Computed values

HSE12s predicts that L12 ScPd3 in Pm-3m has a computed band-gap energy of 0.00 eV.
PBEsol predicts that Ce2Cu2Cd in Immm has a heat of formation of -0.05 eV/atom.
mBEEF gives Ca2BiNbO6 in C2/m (-3% uniaxial strain along [010], other dimensions held) a hole conductivity effective mass (directional harmonic mean) of 0.501 m_0.
PBEsol gives CrIrGa in P3m1 (remark: doubtful) a N(E) within ~0.2 eV of E_F of 0.658 states/eV per atom, a spin polarization P close to the Fermi level of 73.23 %, an arithmetic mean of the Voigt and Reuss shear moduli of 65.80 GPa, an E_Hill of 178.6 GPa, an elastic stiffness constant C11 of 312.2 GPa and an elastic stiffness constant C12 of 187.4 GPa.
HSE06 predicts that Al3InAs4 in Pmmm, no. 47 has a computed band-gap energy of 0.00 eV.
PBEsol gives GeSi7C2 in R3m, no. 160 ((11-20) in-plane biaxial strain of -1.5%) a N(E) within ~0.2 eV of E_F of 0.109 states/eV per atom, an E(ε) − E(0) of 5.446 meV/atom and an average in-plane stress (tensile positive) of -3.687 GPa.
HISS+SOC predicts that TiNbRh6Pb4 in Cmmm has a N(E) within ~0.4 eV of E_F of 0.493 states/eV per atom.
PET-OMat-S (machine-learned potential) predicts that CdPb5Se6 in C2/m, no. 12 has a heat of formation of -0.54 eV/atom.
r2SCAN+D3(BJ) gives Sb3Se4 in R-3m (-3.6% uniaxial strain along [11-20], other dimensions held) a mean NN distance of 2.777 Å, a shortest Sb–neighbor distance in the first coordination shell of 2.716 Å and a distance from antimony to the furthest atom in its first coordination sphere of 3.063 Å.
PBEsol gives Cu2Ba2AsSbF2 in P4mm, no. 99 an atomic volume of 21.1 Å^3/atom.
LDA predicts that TiMnLaSi2 in I-4m2, no. 119 has an elastic stiffness constant C13 of 87.60 GPa, an elastic stiffness constant C33 of 198.3 GPa, an elastic stiffness constant C44 of 79.47 GPa, a maximum site-projected spin moment of 1.575 μ_B, a magnetocrystalline anisotropy energy (positive for an easy axis) of 0.012 meV/atom and a volumetric magnetocrystalline anisotropy K_mc (positive for easy axis, negative for easy plane) of 0.110 MJ/m³.
PBEsol predicts that GaInCdGeN4 in I-4, no. 82 (-3% strain along the [100] axis, no transverse cell relaxation) has a hole conductivity effective mass (directional harmonic mean) of 0.256 m_0, an E(ε) − E(0) of 8.947 meV/atom and a uniaxial stress (+ tensile, − compressive) of -7.121 GPa.
r²SCAN predicts that Sc5GeSeS4 in C2/m, no. 12 ((010) in-plane biaxial strain of +1.2%) has an atomic volume of 20.7 Å^3/atom.
PBE+U predicts that VMn2O5 in C2/c, no. 15 has a maximum site-projected spin moment of 3.970 μ_B.
MS2 predicts that AlInMgTe4 in I-4, no. 82 has a computed direct gap E_g,dir of 1.985 eV.
SCAN0 predicts that Hg3Zn3S2Se4 in P3m1 has a computed band-gap energy of 1.44 eV.